C₁₈H₁₀Cl₂O₂S₂ (space group P1̄, No. 2), at 4 gigapascals by rVV10 (remark: doubtful: the cell isn't fully relaxed) -> electron band mass 4.25 m_e
Li7TaO6 (space group R3), +1% biaxial strain in the (10-10) plane by hybrid DFT (HSE06) -> c lattice constant 14.71 angstrom, crystal density 4.172 g cm⁻³, nearest-neighbor distance averaged over all atoms 1.922 angstrom, smallest first-neighbour distance of oxygen 1.859 angstrom, longest O–X distance (X = first-shell neighbor) 2.096 angstrom, ε⊥ (normal to the (101̄0) plane) -0.769 %
cubic TiAl₃, ε_biax = +1.5% in the (001) plane by WC -> DOS within ~0.2 eV of EF 0.602 states/eV per atom, average band velocity magnitude at EF 5.133 10⁵ m/s, E_strain 4.709 meV atom⁻¹, mean in-plane normal stress in the tension-positive convention 3.121 GPa
Co4FePtNi12 (space group P-1), +2% uniaxial strain along [100], other dimensions held by DFT (PBEsol) -> net spin moment 0.98 μ_B/atom
Nb₂Co₇ (space group C2/m, No. 12), at 10 gigapascals by PET-OMat-S (machine-learned potential) -> mean atomic volume 11.5 A^3/atom
Ag3CoCu6Al2 (space group Cm), on the lattice of Ru3CoCu6Al2 by HSE03 -> calculated bandgap energy 0.00 eV
Hf₃Nb₂Se₉Te (space group P3m1, No. 156) by hybrid DFT (HSE06) (remark: doubtful: it includes the strain energy of another functional's geometry) -> ΔHf -1.22 eV/atom
AgZn₂GaO₄ (space group C2, No. 5) by DFT (PBEsol) (remark: doubtful: it relaxed to a cell whose proportions differ from the given one's by over 8%) -> energy per atom referenced to the I4̄2m atomic arrangement 14.03 meV atom⁻¹
HgZn₄SSe₄ (space group R3m, No. 160) by DFT (PBEsol) -> mean atomic volume 22.9 A^3/atom
RhSn₂ (space group Fm3̄m, No. 225) by DFT-LDA (remark: doubtful: it includes the strain energy of another functional's geometry) -> energy relative to the Fddd phase -44.02 meV atom⁻¹
Y₄Pd₂ZnGa (space group R3̄m, No. 166), using the Y₄Cu₂ZnGa cell parameters by r2SCAN+rVV10 -> calculated bandgap energy 0.00 eV
Ca₃CdNb₂O₉ (space group P3̄m1, No. 164) by DFT (PBEsol) -> lowest Γ-point phonon frequency excluding acoustic modes (imaginary reported as negative) -226.3 cm-1
B2 MnPd (space group Pm-3m), -3% biaxial strain in the (111) plane by r2SCAN+SOC (remark: not the ground state) -> net spin moment 2.26 μ_B/atom
YTaPb (space group P4/nmm) by AM05 -> ΔHf -0.14 eV/atom
TaS₂, nanosheet by DFT-LDA -> electron work function 5.27 eV
CuTlTe2 (space group P-4m2) by WC -> bulk modulus B 44 GPa